Task: estimate the ωB97M-V/SMD//B3LYP-D4 with no outer waters result for aqueous [Hf(H3SiO4)(OH)4(H2O)]⁻ (octahedral, singlet, ligand bound by 1 O, protonated at O ×3; ligand, in any protonation state: silicate).
Answer: WBI(Hf–O_ligand) 0.60, smallest Hf–O(hydroxide) Wiberg bond index (WBI) 0.60, WBI_max(Hf–OH) 0.75 and Hf–OH2 Wiberg bond index 0.29

Q: What does DFT-r2SCAN give for Au on C's site in C [Fd-3m] (neutral, 3 unpaired electrons)?
A: The Au off-site displacement Δr is 0.00 Å.

Task: estimate the r2SCAN+rVV10 result for polar orthorhombic (Pca21) HfO2 ((001) film at +2% biaxial strain, uniform polarization reversal with oxygen crossing the cation planes, through Pbcm).
Answer: mean anion displacement between the two polarization states, relative to the cations 0.717 Å and path-averaged Z* per anion -2.10 e

Q: What does PBE0-D3(BJ)/SMD//B3LYP-D4 give for rupture of the Si–O bond of Si(OH)$_2$F-OSiH$_3$ (a molecular model of SiO$_2$) by H$_2$PO$_4$⁻-assisted water attack in aqueous medium (3 extra explicit H2O, [etchant] = 1 M, associative pathway) (remark: this method missed its lab check; in ωB97M-V/SMD it lies below a neighboring minimum, so is no barrier from that side)?
A: The free energy of the hydrogen-transfer transition state TS2 with respect to the isolated reactants at 25 °C is 26.2 kJ mol⁻¹.

Q: What does ωB97X-D3(BJ) give for gaseous GaClI⁺ (singlet, cation of: chloroiodogallium)?
A: The harmonic frequency ω_1 (of 4 modes, lowest first) is 94 cm^-1, the harmonic frequency ω_2 (of 4 modes, lowest first) is 94 cm^-1, the harmonic frequency ω_3 (of 4 modes, lowest first) is 271 cm^-1 and the harmonic frequency ω_4 (of 4 modes, lowest first) is 556 cm^-1.

Task: estimate the r2SCAN + transition-state theory with r2SCAN vibrations result for LuSi [Cmcm] (ideal stoichiometry) (remark: this method missed its lab check on diffusion in compounds; a lower path may exist).
Answer: local Arrhenius slope −k$_B$ ∂ln D/∂(1/T) at 300 °C for net-transport, non-tracer D of whole formula units along c 4.40 eV, common logarithm of the c-axis net-transport diffusivity (not the tracer value) of whole formula units in cm²/s at 100 °C -59.7, common logarithm of the c-axis net-transport diffusivity (not the tracer value) of whole formula units in cm²/s at 300 °C -39.0, common logarithm of the c-axis net-transport diffusivity (not the tracer value) of whole formula units in cm²/s at 400 °C -33.3, pre-exponential factor of the net-transport (non-tracer) diffusion coefficient of whole formula units along the c axis 0.4 cm²/s and activation volume of the effective mass-transport diffusion coefficient of complete formula units, non-tracer, ∥ c 1.25 atomic volumes

Q: What does DFT-r2SCAN give for Si substituting for Al neighboring the H interstitial in θ-Al$_2$O$_3$ (ground-state configuration in each charge state) (remark: not checked against measurements)?
A: The algebraically smallest eigenvalue of P$_{ij}$, the elastic dipole tensor, in the 0 charge state (positive if the crystal expands) is -4.3 eV, the intermediate principal elastic dipole component, charge 0 (sign convention: positive = expansive) is 2.9 eV and the maximum eigenvalue of the elastic dipole tensor P$_{ij}$ for q = 0 (positive = expansive) is 5.6 eV.

Q: What does r2SCAN+rVV10 give for monoclinic (P21/c) Hf0.5Zr0.5O2 with La on 12.5% of the cation sites, Ce on 6.25% of the cation sites and compensating vacancies on 3.12% of the O sites (stress-free, one quasi-random Hf13Zr13La4Ce2O62 cell)?
A: The calculated density is 7.593 g cm⁻³ and the effective polar phonon frequency is 310 cm^-1.

Q: What does LAK on r2SCAN geometries give for Ta-doped InGaZnO$_4$ (R3m, 25% of In sites substituted, 3.1×10²¹ cm⁻³) (Ga and Zn on separate crystal planes, periodically arranged neutral dopants, cell fixed to the undoped r2SCAN one, spin-orbit interaction omitted) (remark: not checked against measurements)?
A: The computed E$_C$ − E$_V$ of the undoped host is 1.981 eV.

Q: What does ωB97M-V//r2SCAN+rVV10 give for the reaction Zn* + B(CH3)3(g) → [1 B in Zn's place, with 1 CH3 adsorbed]* + Zn(CH3)2(g) at a top Zn atom (originally bonded to 3 O) on bare wurtzite ZnO(10-10) (1.34 nm² cell) (remark: not checked against measurements)?
A: The conversion reaction energy is -0.97 eV.

Task: estimate the r2SCAN+rVV10 result for CO$_2$/Cu$_2$O(111), clean surface (intact molecule, surface coverage 0.81 nm^-2) (remark: distant slab atoms move, so it may depend on the cell's size; the surface is metastable, as it has a lower form).
Answer: slab deformation energy 0.12 eV, deformation energy of the adsorbate 0.01 eV, interaction energy (E$_{int}$) of the distorted fragments, adsorbate and surface -0.51 eV, nonlocal correlation contribution to the adsorption energy (dispersion) -0.16 eV, zero-point vibrational energy difference upon adsorption 0.01 eV and highest harmonic wavenumber of the adsorbate 2385 cm^-1

Task: estimate the r2SCAN+rVV10 result for the band of the symmetric Si-H stretch of SiH3 bonded to Ge (one mode per cell) at the reacting site after the step SiH4(g) → SiH3* + H* (at neighbouring atoms of two dimers in one row (bare Ge and bare Ge)) on clean Si(001)-2×1 (2.4 nm² cell) (remark: the product may have lower forms).
Answer: mean bond distance of the stretching bonds 1.483 Å and Cartesian harmonic force constant k coupling the two atoms along their bond 16.9 eV/Å²

Task: estimate the PBEsol ΔSCF on r2SCAN+rVV10 geometries result for a C atom (in C6H15HfN2; bonded to 2 H, N and C) of the adsorbed product of the step O-Hf(NEtMe)3* → O-Hf(NEtMe)(NMeCHMe)* + HNEtMe (earlier: Hf(NEtMe)4 binds at O-H and loses NEtMe as HNEtMe) on silanol-terminated SiO$_2$ (α-cristobalite, (101) face) with 4.9 single ≡Si–OH sites per nm² (surface coverage 0.61 nm⁻²) (remark: its lab check passed, but had no case like this; the product may have lower forms).
Answer: C 1s core-electron binding energy (CEBE) from the adsorbate-free substrate's vacuum level on a scale anchored to one measured line 290.80 eV

Task: estimate the r2SCAN+rVV10 result for the reaction Al(CH3)3(g) + NH2* → NH(Al(CH3)2)* + CH4(g) (exchange with a surface group; the two bonds swap partners) at a surface Ga atom on GaN(0001) with H background coverage around the reaction site (θ(H) = 3/4, H adsorbed on a neighbouring Ga atom, in-plane cell area 1.05 nm²) (remark: not checked against measurements; other bonds change too; the surface rearranged as it relaxed).
Answer: barrier height with respect to the start of the path 1.79 eV, ΔE$_{TS}$ with reactants at infinite separation as reference -0.61 eV and reverse activation barrier measured from the adsorbed final state 1.41 eV

Q: What does HSE06-D3(BJ)//r2SCAN+rVV10 with a CCSD(T) cluster correction give for the reaction SiH2Cl2(g) → SiH2Cl* + Cl* (dissociative adsorption) at two bonded surface atoms (bare Ge and bare Ge) on H-terminated Si(110) except at the reaction site (surface supercell of 1.25 nm²) (remark: not checked against measurements)?
A: The precursor-state adsorption energy before reaction (negative = bound) is -0.42 eV and the reaction energy from separated reactants to product is -1.76 eV.

Task: estimate the PBE0-D3(BJ)//ωB97X-D3(BJ) result for the reaction SiH$_2$FCl(g) → SiH$_2$F(g) + Cl(g) (remark: not checked against measurements).
Answer: bond dissociation energy D_0 4.78 eV

Q: What does LAK on r2SCAN geometries give for an O atom (neighbours In at 2.07 Å (which has 4 O), In at 2.08 Å (5 O), In at 2.10 Å (6 O); 3.32 Å from the defect) at an O vacancy (charge +1; the missing O was bonded to 3 In; nearest metals In at 2.1 Å, In at 2.1 Å, In at 2.5 Å, Zn at 2.9 Å and In at 3.3 Å) in amorphous In-Ga-Zn-O (In:Ga:Zn = 4:2:3) (remark: a learned potential made the glass; it may ionize in a larger cell; this form is never the stable one in HSE06)?
A: The local s spin magnetization inside the PAW sphere is 0.007 electrons and the l = 1 projected spin population in the atom's PAW augmentation sphere is 0.053 electrons.

Task: estimate the DFT-PBEsol result for the ledge along [1$\bar{1}$0] on the (110)-oriented surface of WSi$_2$ (C11b structure, unreconstructed, one layer high, from the vicinal (2 2 -1) surface with terraces 15.6 Å wide, second lowest-energy edge termination in PBEsol at midway chemical potentials, whose least coordinated atom is Si with 5 neighbours, stoichiometric, for the W atom with 7 neighbours within 3.13 Å).
Answer: z − z$_{bulk}$ (z along the outward normal of the vicinal surface) -0.13 Å, average bond length change relative to bulk -2.3 % and occupied d-band center relative to the Fermi level -2.36 eV

Task: estimate the ωB97M-V//ωB97X-D3(BJ) result for the gas-phase ion-pair formation e⁻ + PtI3 → PtI2⁺ + I⁻ + e⁻ (remark: not checked against measurements).
Answer: thermochemical threshold at 0 K 7.52 eV

Q: What does DFT (LDA) give for Ruddlesden-Popper Sr2ZrO4 ((001) film at -2% biaxial strain, space group Pbca, the ideal Ruddlesden-Popper cell's axes a ≤ b) (remark: not checked against measurements)?
A: The lattice parameter a is 4.024 Å, the lattice parameter b is 4.024 Å, the c-axis length is 12.689 Å, the V$_f$.u. is 102.72 Å3 and the average cation–anion–cation bond angle between linked octahedra is 155.0 °.

Task: estimate the RPBE on rescaled rev-vdW-DF2 geometries result for C in place of one Mo atom 2.5 Å below the Mo(111) surface (C relaxes off the site) (remark: the same calculation in rev-vdW-DF2 missed its lab check on pure metals; metastable, as a structure with a displaced host atom lies over 1 eV lower).
Answer: formation energy of substitutional C at the Mo site with respect to CH$_4$(g) − 2 H$_2$(g) and Mo(s) 3.76 eV and segregation energy E$_{seg}$ with respect to the same type of site at a depth of 5.2 Å (negative if this site is favoured) -0.36 eV

Task: estimate the RPBE//rev-vdW-DF2 result for the reaction CO* → C* + O* on Ru(10-15) precovered with 8.9 CO per nm² (1.35 nm² cell) (remark: the layer rearranges into a higher form than its reference, and a lower one may exist; the search may have missed a lower arrangement of the layer; any barrier to entering the layer is left out).
Answer: TS energy vs. gas-phase reactant 0.60 eV

Task: estimate the r2SCAN + defect scattering theory result for Al on Rh's site in Rh [Fm-3m].
Answer: dilute-limit defect resistivity per at.% 3.14 μΩ cm per at.%

Q: What does DFT-HSE06 give for near-interface O vacancy in Al$_2$O$_3$/GaN(0001) (a-Al$_2$O$_3$/GaN(000$\bar{1}$) N-face, interface 2, 1.1 Å into the a-Al$_2$O$_3$, site bonded to 3 Al) (remark: one site in one model; one charge is only metastable; the glass itself may hold the carrier; the defect moves or rebonds away from this site; not converged with the cell's size; this method missed its lab check)?
A: The vertical CTL from q = -2 to q = -1 with respect to the GaN VBM is 3.45 eV, the energy gained by relaxing the defect in charge state -1 from the geometry of charge state -2 is 0.66 eV and the mass-weighted distortion ΔQ (-1/-2) is 2.5 amu^½ Å.